formula, symmetry, method, result
P1 Pd2 Si1 Yb1, I4mm, r2SCAN, ytterbium 5d occupation number per atom 1.9; ytterbium 4f occupation number per atom 13.7; centre of gravity of the occupied Yb 4f states with respect to the Fermi energy -0.33 eV; palladium 4d occupation number per atom 9.2; centre of gravity of the occupied Pd 4d states with respect to the Fermi energy -3.82 eV; silicon 3p occupation number per atom 2.7
Ge1 In1 N2 Zr4, P-6m2, r2SCAN, germanium 4s occupation number per atom 1.4; centre of gravity of the occupied Ge 4s states with respect to the Fermi energy -8.93 eV; germanium 4p occupation number per atom 2.8; centre of gravity of the occupied Ge 4p states with respect to the Fermi energy -3.07 eV; nitrogen 2p occupation number per atom 4.0; centre of gravity of the occupied N 2p states with respect to the Fermi energy -5.52 eV
Co4 Hf5 In1, P4/mmm, r2SCAN, hafnium 5d occupation number per atom 3.2; centre of gravity of the occupied Hf 5d states with respect to the Fermi energy -2.49 eV; cobalt 3d occupation number per atom 7.7; centre of gravity of the occupied Co 3d states with respect to the Fermi energy -2.54 eV; indium 5s occupation number per atom 1.0; centre of gravity of the occupied In 5s states with respect to the Fermi energy -6.28 eV
Dy1 Ga1 Zn1, P6_3/mmc, r2SCAN, dysprosium 5d occupation number per atom 2.3; centre of gravity of the occupied Dy 5d states with respect to the Fermi energy -2.24 eV; zinc 3d occupation number per atom 9.9; centre of gravity of the occupied Zn 3d states with respect to the Fermi energy -7.50 eV; gallium 4s occupation number per atom 1.3; centre of gravity of the occupied Ga 4s states with respect to the Fermi energy -6.66 eV
Br2 F1 In1, Immm, r2SCAN+rVV10, fluorine 2p occupation number per atom 5.6; centre of gravity of the occupied F 2p states with respect to the top of the valence band -3.35 eV
B1 Ir4 Mg8, Fd-3m, r2SCAN, iridium 5d occupation number per atom 8.6; centre of gravity of the occupied Ir 5d states with respect to the Fermi energy -2.42 eV; boron 2p occupation number per atom 2.6; centre of gravity of the occupied B 2p states with respect to the Fermi energy -5.30 eV
Dy2 Ni2 Sn1, P4/mbm, r2SCAN, tin 5p occupation number per atom 3.0; centre of gravity of the occupied Sn 5p states with respect to the Fermi energy -2.80 eV
Al7 Au3 Yb1, R-3c, r2SCAN, ytterbium 5d occupation number per atom 2.2; centre of gravity of the occupied Yb 5d states with respect to the Fermi energy -3.26 eV; ytterbium 4f occupation number per atom 13.7; centre of gravity of the occupied Yb 4f states with respect to the Fermi energy -0.55 eV; gold 5d occupation number per atom 9.5; centre of gravity of the occupied Au 5d states with respect to the Fermi energy -6.03 eV